Within r2SCAN, a Pt dopant on a Pd site (9-fold site) in CaPd4Ga6 (No. 187) (1 out of 12) is found to have a density of states within about 0.4 eV of the Fermi level of 0.341 states/eV per atom.

Ti7V3Si6 (No. 189) was studied in r2SCAN, where its density of states within about 0.4 eV of the Fermi level equals 0.630 states/eV per atom, its spin polarisation near the Fermi level equals 9.09 % and its largest spin moment on one atom equals 1.267 μB.

Within LDA, a P dopant on a Se site (site 3 of 3) in Y6AuSe5 (No. 12) (P doping level: 20%) is found to have a density of states within about 0.4 eV of the Fermi level of 0.434 states/eV per atom.

Neutral antisite Ti on the Si sublattice (next to 2 Si, 4 Ta and 2 V) in TiTa2VSi8 (No. 5) (36-atom simulation cell) was studied in rev-vdW-DF2, where its density of states within about 0.4 eV of the Fermi level equals 0.466 states/eV per atom.

rock salt GaTe was studied in TM (remark: doubtful), where its density of states within about 0.4 eV of the Fermi level equals 0.472 states/eV per atom.

Within HISS+SOC, Ti2AlN (No. 194) is found to have a density of states within about 0.4 eV of the Fermi level of 0.316 states/eV per atom.

A Zr dopant on a Hf site in Hf2IrNi3Si4 (No. 115) (1 out of 8) was studied in HSEsol, where its density of states within about 0.4 eV of the Fermi level equals 0.231 states/eV per atom.

A neutral H interstitial in Ta3Nb5As3P5 (Cm) (32-atom cell) was studied in r²SCAN+SOC, where its density of states within about 0.4 eV of the Fermi level equals 0.252 states/eV per atom.

Within r2SCAN, the neutral O self-interstitial in Zr2O (No. 164) (27-atom simulation cell) is found to have a density of states within about 0.4 eV of the Fermi level of 0.347 states/eV per atom.

Within r²SCAN+rVV10+SOC, Co substituting for Pt (3-fold site) in Pt2S3 (R-3m) (1 in 12) is found to have a density of states within about 0.4 eV of the Fermi level of 0.245 states/eV per atom.

Within r2SCAN, a neutral vacant vanadium site (site 2 of 2) in V4Mo3 (No. 166) (28-atom simulation cell) is found to have a density of states within about 0.4 eV of the Fermi level of 0.988 states/eV per atom.

A neutral Hf vacancy (14-fold site) in Hf6PtIn2 (P-62m) (27-atom cell) was studied in HSE06, where its density of states within about 0.4 eV of the Fermi level equals 0.643 states/eV per atom.

Li substituting for Zn in MgSc2Zn (Fm-3m) (1 in 8) was studied in PBEsol, where its density of states within about 0.4 eV of the Fermi level equals 1.001 states/eV per atom.

Within LDA, a Pb dopant on an In site in HfPdIn (No. 157) (1 out of 9) is found to have a density of states within about 0.4 eV of the Fermi level of 0.505 states/eV per atom.

ZrTl2Ga (No. 69) was studied in HSE12s, where its density of states within about 0.4 eV of the Fermi level equals 0.299 states/eV per atom.

ordered Cu6In0.5Ga0.5Sn (No. 187) was studied in r²SCAN+D3(BJ), where its density of states within about 0.4 eV of the Fermi level equals 0.280 states/eV per atom.